Simulation summary

Crystal  Symmetry  Case  experiment  Theory  Result
orthorhombic FeS2  -  temperature: 300, grain: 50  FeS2 (pyrite, Pa-3): thermal conductivity = 37.9 W/(m K) (273 K)  Boltzmann equation in r²SCAN  Tr(κ_L)/3 at 300 K from DFT (r2SCAN) and the Boltzmann transport equation 58.49 W/(m K); lattice contribution to the thermal conductivity κ_lat (300 K, 50 nm grains, r2SCAN) 26.2 W/(m K)
Cs2CuP  Cmcm  temperature: 300  -  Boltzmann equation in r²SCAN  Tr(κ_L)/3 at 300 K from DFT (r2SCAN) and the Boltzmann transport equation 0.61 W/(m K)
MgAl2As2S4  P-3m1  temperature: 300  -  Boltzmann equation in r²SCAN+rVV10  Tr(κ_L)/3 at 300 K from DFT (r2SCAN) and the Boltzmann transport equation 21.23 W/(m K); lowest directional κ_L at 300 K (r2SCAN, phonon BTE) 0.95 W/(m K); ratio of the largest to the smallest principal lattice thermal conductivity at 300 K in r2SCAN with van der Waals interactions 33.1; mean relative phonon linewidth at 300 K (dispersion-corrected r2SCAN) 0.9 %; proportion of κ_L due to wave-like phonon tunnelling at 300 K (Boltzmann equation, r2SCAN) 0.0 %
La2PtGeI2  P3m1  temperature: 300  -  Boltzmann equation in r²SCAN+D4  Tr(κ_L)/3 at 300 K from DFT (r2SCAN) and the Boltzmann transport equation 2.41 W/(m K)
Rb4Cd5O7  C2/c  temperature: 300  -  Boltzmann equation in r²SCAN  Tr(κ_L)/3 at 300 K from DFT (r2SCAN) and the Boltzmann transport equation 0.93 W/(m K); lowest directional κ_L at 300 K (r2SCAN, phonon BTE) 0.88 W/(m K); κ_L anisotropy (max/min) at 300 K from the r²SCAN phonon BTE 1.15; r2SCAN average phonon linewidth-to-frequency ratio at 300 K 5.4 %; r2SCAN coherence fraction κ_C/(κ_P + κ_C) at 300 K 40 %
PdSeS  P21  -  -  Boltzmann equation in r²SCAN+rVV10  Tr(κ_L)/3 at 300 K from DFT (r2SCAN) and the Boltzmann transport equation 15.22 W/(m K); lowest directional κ_L at 300 K (r2SCAN, phonon BTE) 3.10 W/(m K); proportion of κ_L due to wave-like phonon tunnelling at 300 K (Boltzmann equation, r2SCAN) 0.0 %
K4ZnP2  R-3m  -  -  Boltzmann equation in r²SCAN+rVV10  Tr(κ_L)/3 at 300 K from DFT (r2SCAN) and the Boltzmann transport equation 1.60 W/(m K)
ZrCuSiAs-type LaZnAsO  -  temperature: 300  -  Boltzmann equation in r²SCAN  Tr(κ_L)/3 at 300 K from DFT (r2SCAN) and the Boltzmann transport equation 5.95 W/(m K)
NdLuO2Br2  P4/nmm  temperature: 300  -  Boltzmann equation in r²SCAN+rVV10  Tr(κ_L)/3 at 300 K from DFT (r2SCAN) and the Boltzmann transport equation 3.77 W/(m K); mean fractional phonon linewidth at T = 300 K from r²SCAN Boltzmann transport calculations 2.2 %; proportion of κ_L due to wave-like phonon tunnelling at 300 K (Boltzmann equation, r2SCAN) 4 %
KAuO2  Cmcm  temperature: 300  -  Boltzmann equation in r²SCAN  Tr(κ_L)/3 at 300 K from DFT (r2SCAN) and the Boltzmann transport equation 5.52 W/(m K)
CaZnNI  Cmcm  temperature: 300  -  Boltzmann equation in r²SCAN  Tr(κ_L)/3 at 300 K from DFT (r2SCAN) and the Boltzmann transport equation 6.25 W/(m K)
Li2HgSiO4  Pnma  temperature: 300  -  Boltzmann equation in r²SCAN  Tr(κ_L)/3 at 300 K from DFT (r2SCAN) and the Boltzmann transport equation 3.22 W/(m K); lattice thermal conductivity along the least conductive direction at 300 K (r2SCAN) 2.49 W/(m K); κ_L,max/κ_L,min (r2SCAN, 300 K) 1.8; r2SCAN average phonon linewidth-to-frequency ratio at 300 K 2.6 %; proportion of κ_L due to wave-like phonon tunnelling at 300 K (Boltzmann equation, r2SCAN) 14 %
CsI2Br  Pnma  temperature: 300  -  Boltzmann equation in r²SCAN+rVV10  Tr(κ_L)/3 at 300 K from DFT (r2SCAN) and the Boltzmann transport equation 0.33 W/(m K)
LaRhO3  Pnma  -  thermal conductivity = 1.5 W/(m K) (GdFeO3 type, polycrystal, 300 K)  Boltzmann equation in r²SCAN  Tr(κ_L)/3 at 300 K from DFT (r2SCAN) and the Boltzmann transport equation 6.14 W/(m K); κ_L anisotropy (max/min) at 300 K from the r²SCAN phonon BTE 1.09; lowest directional κ_L at 300 K (r2SCAN, phonon BTE) 5.87 W/(m K)
KLa2PaO6  P-3m1  temperature: 300  -  Boltzmann equation in r²SCAN  Tr(κ_L)/3 at 300 K from DFT (r2SCAN) and the Boltzmann transport equation 4.69 W/(m K)
Ca2Yb2Sb2Te  P212121  temperature: 300  -  Boltzmann equation in r²SCAN+rVV10  Tr(κ_L)/3 at 300 K from DFT (r2SCAN) and the Boltzmann transport equation 1.30 W/(m K); lowest directional κ_L at 300 K (r2SCAN, phonon BTE) 1.30 W/(m K); κ_L anisotropy (max/min) at 300 K from the r²SCAN phonon BTE 1.01; mean relative phonon linewidth at 300 K (dispersion-corrected r2SCAN) 1.7 %